First-principles data

amorphous Hf0.71Al0.29O1.855 | r2SCAN+rVV10 (remark: a learned potential made the glass) | phonon heat capacity Cv(500 K) in the harmonic approximation 0.380 J/(g K) | phonon heat capacity Cv(600 K) in the harmonic approximation 0.394 J/(g K)
amorphous Si29Se40Te31 | r2SCAN+rVV10 (remark: a learned potential made the glass) | phonon heat capacity Cv(500 K) in the harmonic approximation 0.303 J/(g K) | phonon heat capacity Cv(600 K) in the harmonic approximation 0.306 J/(g K)
amorphous Sb14Sn10Te76 | r2SCAN+rVV10 (remark: a learned potential made the glass) | phonon heat capacity Cv(100 K) in the harmonic approximation 0.171 J/(g K) | phonon heat capacity Cv(150 K) in the harmonic approximation 0.185 J/(g K) | phonon heat capacity Cv(200 K) in the harmonic approximation 0.190 J/(g K) | phonon heat capacity Cv(250 K) in the harmonic approximation 0.193 J/(g K) | phonon heat capacity Cv(300 K) in the harmonic approximation 0.195 J/(g K) | phonon heat capacity Cv(400 K) in the harmonic approximation 0.196 J/(g K)
amorphous Sn62Ga20Hf10Si8 oxide | r2SCAN+rVV10 (remark: a learned potential made the glass) | phonon heat capacity Cv(100 K) in the harmonic approximation 0.159 J/(g K) | phonon heat capacity Cv(150 K) in the harmonic approximation 0.238 J/(g K) | phonon heat capacity Cv(200 K) in the harmonic approximation 0.301 J/(g K) | phonon heat capacity Cv(250 K) in the harmonic approximation 0.349 J/(g K) | phonon heat capacity Cv(300 K) in the harmonic approximation 0.385 J/(g K) | phonon heat capacity Cv(400 K) in the harmonic approximation 0.433 J/(g K)